Calculated properties

| Crystal | Space group | Case | Method | Volume [Å³ per atom] |
|---|---|---|---|---|
| Cd₃Hg₂Te₅ | R3m, #160 | ε_biax = -1% in the (11-20) plane | SOGGA | 33.6 |
| Sn₃In₂Pd₃ | R-3m, #166 | - | MACE-MPA-0 (machine-learned potential) | 21.1 |